DFT results

Task: estimate the TASK result for a (112̄0)-oriented Ti₂Cr₂CN₃ surface (R3̄m) (film thickness 5.9 Å).
Answer: net magnetic moment 0.66 μB/atom

Task: estimate the GGA-PBEsol result for the (101̄0) facet of Hf-Fe-Sn compound Hf₂Fe₃Sn (P6₃/mmc) (film thickness 4.4 Å).
Answer: net magnetic moment 0.73 μB/atom

Q: What does r²SCAN give for the (010) facet of manganese silver aluminum sulfide Mn₂Ag₂AlS₆ (C2/m) (film thickness 5.1 Å)?
A: The net magnetic moment is 0.64 μB/atom.

Task: estimate the rVV10 result for the vanadium hafnium selenide VHf₂Se₆ (P3̄1m).
Answer: net magnetic moment 0.13 μB/atom

Q: What does HSE give for Cr3W3Pt2 (R32)?
A: The net magnetic moment is 0.76 μB/atom.

Q: What does LDA+U give for a (110)-oriented beta-Co₂P₂O₇ surface (film thickness 5.0 Å)?
A: The net magnetic moment is 0.55 μB/atom.

Q: What does HSE give for a nanosheet of MnGeS₄ (C2/m) (thickness of 2 layers)?
A: The net magnetic moment is 0.50 μB/atom.

Q: What does HSE give for Pt2Ni (I4/mmm)?
A: The net magnetic moment is 0.58 μB/atom.

Task: estimate the GGA-PBEsol result for the manganese iron nickel germanide Mn₄FeNi₃Ge₄ (Imm2).
Answer: net magnetic moment 0.90 μB/atom

Task: estimate the r²SCAN result for the (112̄0) facet of Ru-Rh-Co compound Ru₂RhCo₃ (P3m1) (film thickness 7.9 Å).
Answer: net magnetic moment 1.17 μB/atom

Task: estimate the PBEsol+U+SOC result for NiC₄N₂H₈O₄ (C2/m).
Answer: net magnetic moment 0.11 μB/atom

Task: estimate the GGA-PBEsol result for BaVF6 (R-3m).
Answer: net magnetic moment 0.12 μB/atom

Q: What does BEEF-vdW give for a thin (101)-oriented layer of Zr-Ti-Ag compound ZrTiAg (approx. thickness 10 Å, Li instead of the outermost Ag)?
A: The net magnetic moment is 0.15 μB/atom.

Task: estimate the GGA-PBEsol result for the barium calcium cobalt oxide BaCaCo₂O₅ (P4/mmm).
Answer: net magnetic moment 0.38 μB/atom

Q: What does GGA-PBEsol give for the (100) surface of Gd2CoAl4Ge2 (I4/mmm) (4.1 Å film)?
A: The net magnetic moment is 1.65 μB/atom.

Task: estimate the HSE result for the thulium cobalt germanide TmCo₂Ge₂ (I4/mmm).
Answer: net magnetic moment 0.39 μB/atom

Task: estimate the PBEsol+SOC result for the (110) facet of Zr-Ru-Co compound Zr₅RuCo₄ (P4/mmm) (film thickness 4.5 Å).
Answer: net magnetic moment 0.00 μB/atom

Q: What does r²SCAN give for the (11-20) surface of FePd3 (R-3m) (5.4 Å film)?
A: The net magnetic moment is 1.06 μB/atom.

Task: estimate the r²SCAN result for Cr₄GeC₂As (P6̄m2).
Answer: net magnetic moment 0.69 μB/atom

Q: What does r²SCAN give for a thin (010)-oriented layer of silver cobalt nickel fluoride AgCo₂NiF₈ (approximately 10 Å thick, indexed in the unit cell of the ordered structure) (remark: not the ground state)?
A: The net magnetic moment is 0.75 μB/atom.

Task: estimate the GGA-PBEsol result for the (100) surface of Fe4Ni5 (I4/mmm) (15.0 Å film).
Answer: net magnetic moment 1.56 μB/atom

Task: estimate the HSE result for rutile VO₂.
Answer: net magnetic moment 0.33 μB/atom

Q: What does GGA-PBEsol give for CoPt4 (I4/m)?
A: The net magnetic moment is 0.57 μB/atom.

Task: estimate the r²SCAN result for the (110) facet of Mg-Fe-Ir compound MgFeIr₂ (Fm3̄m) (film thickness 8.5 Å).
Answer: net magnetic moment 1.04 μB/atom

Task: estimate the HISS result for the Mn-Cu-Al compound MnCu₃Al₄ (P4/mmm).
Answer: net magnetic moment 0.39 μB/atom

Task: estimate the r²SCAN result for the (101̄0) facet of Mn-Cu-In compound MnCu₄In (P6₃mc) (film thickness 4.2 Å).
Answer: net magnetic moment 0.74 μB/atom

Q: What does HSE give for the (010) surface of MgNi5 (Cmmm) (10.7 Å film) (remark: doubtful: the run may have ended in a false, metastable or unconverged electronic or spin state)?
A: The net magnetic moment is 0.60 μB/atom.

Task: estimate the r²SCAN result for the Co-Pt-Ni compound Co₂Pt₃Ni (P1).
Answer: net magnetic moment 0.96 μB/atom

Q: What does HSE give for the (112̄0) facet of Co-Pt-Ni compound Co₃PtNi₂ (P3m1) (film thickness 5.1 Å)?
A: The net magnetic moment is 1.41 μB/atom.

Task: estimate the LDA result for the (110) surface of FePt4Pd (P4/mmm) (7.7 Å film).
Answer: net magnetic moment 0.63 μB/atom

Task: estimate the HSE result for the (101̄1) facet of Ti-Pd-Sn compound Ti₂Pd₂Sn (R3̄m) (film thickness 7.4 Å).
Answer: net magnetic moment 0.36 μB/atom

Task: estimate the LDA result for a (110) film of Fe2PtAu (about 8 Å thick).
Answer: net magnetic moment 1.54 μB/atom